First-principles data

r2SCAN meta-GGA predicts that an In atom (bonded to 5 O; 3.90 Å from the defect) at an O vacancy holding one H (charge +1; as H on metal; the missing O was bonded to 2 In and 2 Zn; nearest metals Zn at 1.9 Å, In at 2.2 Å, In at 2.3 Å, Zn at 2.7 Å and In at 3.8 Å) in a-InZnO (In:Zn = 5:1) (remark: not checked against measurements; a learned potential made the glass; without the cell's charged background, about 0.2 eV higher per unit of positive charge; with the core hole its sign may differ) has an In 1s BE shift (initial state only) vs. mean In BE of the defect-free film of 0.12 eV and an initial-state In 1s core-level binding energy shift relative to the same atom in the defect-free structure of -0.01 eV. r2SCAN meta-GGA gives an In atom (bonded to 5 O; to 6 O without the defect; 2.35 Å from the defect) at an O vacancy (charge +2; the missing O was bonded to 3 In and 1 Zn; nearest metals In at 2.3 Å, In at 2.4 Å, In at 2.7 Å, Zn at 2.8 Å and Zn at 3.2 Å) in a-InZnO (In:Zn = 1:5) (remark: not checked against measurements; a learned potential made the glass; without the cell's charged background, about 0.2 eV higher per unit of positive charge; with the core hole its sign may differ) an In 1s BE shift (initial state only) vs. mean In BE of the defect-free film of 0.47 eV and an initial-state In 1s core-level binding energy shift relative to the same atom in the defect-free structure of 0.47 eV. r2SCAN meta-GGA gives an In atom (bonded to 5 O; 2.72 Å from the defect) at an O vacancy with one H 2.8 Å away (charge -1; as H on metal; the missing O was bonded to 2 In and 2 Ga; the metals nearest to the vacant site are In at 1.8 Å, Ga at 1.9 Å, In at 2.2 Å, Ga at 2.5 Å and Ga at 3.6 Å) in a-InGaO (In:Ga = 2:1) (remark: not checked against measurements; a learned potential made the glass; metals trap two of the electrons, and in HSE06 such forms are almost never as stable as charge +1; includes a lasting rearrangement of the glass; without the cell's charged background, about 0.2 eV higher per unit of positive charge; with the core hole its sign may differ) an In 1s BE shift (initial state only) vs. mean In BE of the defect-free film of 0.45 eV and an initial-state In 1s core-level binding energy shift relative to the same atom in the defect-free structure of 0.37 eV. r2SCAN meta-GGA gives an In atom (bonded to 5 O; 3.94 Å from the defect) at an O vacancy holding two H (charge +2; as one H on metal and a hydroxyl; the missing O was bonded to 1 In and 2 Ga; nearest metals Ga at 1.9 Å, In at 2.1 Å, Ga at 2.5 Å, In at 3.1 Å and Ga at 3.5 Å) in non-crystalline In–Ga–Zn oxide with [In]:[Ga]:[Zn] = 2:3:1 (remark: not checked against measurements; a learned potential made the glass; without the cell's charged background, about 0.2 eV higher per unit of positive charge; with the core hole its sign may differ) an In 1s BE shift (initial state only) vs. mean In BE of the defect-free film of -0.24 eV and an initial-state In 1s core-level binding energy shift relative to the same atom in the defect-free structure of 0.04 eV.